Computed values

1. Co2NiCuAl4 in Amm2: PET-OMat-S (machine-learned potential) (remark: without LO-TO splitting) highest Γ-point phonon frequency 368 cm^-1
2. CsRbIrCl4Br2 in I-4m2: r2SCAN meta-GGA (remark: without LO-TO splitting) highest Γ-point phonon frequency 308 cm^-1
3. HgCrO₂ in R-3m, #166: PET-OMat-S (machine-learned potential) (remark: without LO-TO splitting) highest Γ-point phonon frequency 506 cm^-1
4. AlAg₅NiRu in Pmm2, #25: SevenNet-l3i5 (machine-learned potential) (remark: without LO-TO splitting) highest Γ-point phonon frequency 258 cm^-1
5. ordered Hg₀.₆Zn₀.₄S in R3m, #160: Stillinger-Weber (force field) (remark: without LO-TO splitting) highest Γ-point phonon frequency 447 cm^-1
6. ZrRhAgSn in F-43m: DFT (PBEsol) (remark: without LO-TO splitting) highest Γ-point phonon frequency 169 cm^-1
7. IrCr₂ in C2/m, #12: PET-OMat-S (machine-learned potential) (remark: without LO-TO splitting) highest Γ-point phonon frequency 298 cm^-1
8. Ni2BiSbAs2 in P21: PET-OMat-S (machine-learned potential) (remark: without LO-TO splitting) highest Γ-point phonon frequency 235 cm^-1
9. Zn₂SrK₂S₄ in C2/m, #12: PET-MAD-S 1.6 (machine-learned potential) (remark: without LO-TO splitting) highest Γ-point phonon frequency 323 cm^-1
10. half-Heusler CuMgSb, -1.5% isotropic strain within the (001) plane: DFT (PBEsol) (remark: without LO-TO splitting) highest Γ-point phonon frequency 231 cm^-1
11. Ir₃NbTaCa in I4/mmm, #139: DFT (PBEsol) (remark: without LO-TO splitting) highest Γ-point phonon frequency 270 cm^-1
12. NiCo₃Lu₂Si₄ in C222, #21: PET-OMat-S (machine-learned potential) (remark: without LO-TO splitting) highest Γ-point phonon frequency 436 cm^-1
13. C₁₀H₁₀Cl₂HgN₆O₂ in P-1, #2: r²SCAN+D3(BJ) (remark: without LO-TO splitting) highest Γ-point phonon frequency 3578 cm^-1
14. RuSrO₃ in P6₃/mmc, #194: SevenNet-l3i5 (machine-learned potential) (remark: without LO-TO splitting) highest Γ-point phonon frequency 652 cm^-1
15. C₄H₅NO₄Se in P-1, #2: rVV10 (remark: without LO-TO splitting) highest Γ-point phonon frequency 3138 cm^-1
16. Ca2WInO6 in Fm-3m: PET-OMat-S (machine-learned potential) (remark: without LO-TO splitting) highest Γ-point phonon frequency 898 cm^-1
17. TaW3Ni2 in Cmmm: MACE-MPA-0 (machine-learned potential) (remark: without LO-TO splitting) highest Γ-point phonon frequency 187 cm^-1
18. ReRuFeAl in F-43m: r2SCAN meta-GGA (remark: doubtful; without LO-TO splitting) highest Γ-point phonon frequency 320 cm^-1
19. C₁₆H₁₂N₂O₈PtS₄ in P-1, #2, P = 8 GPa: r²SCAN+D3(BJ) (remark: without LO-TO splitting) highest Γ-point phonon frequency 3294 cm^-1
20. FeB₂ in P6/mmm, #191, constrained to the TaB₂ lattice: DFT (PBEsol) (remark: without LO-TO splitting) highest Γ-point phonon frequency 498 cm^-1
21. Ni₃Pd₂Fe₃Mn₂ in P4/mmm, #123: PET-OMat-S (machine-learned potential) (remark: without LO-TO splitting) highest Γ-point phonon frequency 263 cm^-1
22. GaBa₂O₄ in I4/mmm, #139: SevenNet-l3i5 (machine-learned potential) (remark: without LO-TO splitting) highest Γ-point phonon frequency 443 cm^-1
23. LaCr2Si2 in I4/mmm: MACE-MPA-0 (machine-learned potential) (remark: not the ground state; doubtful: it relaxed to a cell whose proportions differ from the given one's by over 8%; without LO-TO splitting) highest Γ-point phonon frequency 305 cm^-1
24. Ni₃PtFe₂Co₂ in I4mm, #107: r2SCAN meta-GGA (remark: without LO-TO splitting) highest Γ-point phonon frequency 281 cm^-1